First-principles data

According to PBE, Hf₂ZrTiO₈ (space group Pmm2, No. 25) (remark: doubtful: the differences between the cells may be largely numerical noise or rounding) has an electron band mass of 1.30 m_e.
According to LDA (VWN), MgCrPBr (space group Pmm2) has a density of states N(E) averaged over approximately E_F ± 0.2 eV of 0.405 states/eV per atom, a Fermi-surface average of v_F of 2.786 10⁵ m/s, a spin polarisation of the electronic states near the Fermi level of 99.95 % and a largest local spin magnetic moment μ_spin of 3.324 μ_B.
According to PET-MAD-S 1.6 (machine-learned potential), wurtzite LiF has a lowest q = 0 optical phonon frequency ν_opt (minus sign if imaginary) of 152.4 1/cm.
According to PBE, galena (PbS) has a calculated band gap E_g of 0.43 eV. In experiments on PbS (Fm-3m), the band gap is 0.42 eV (NaCl type, 300 K, direct).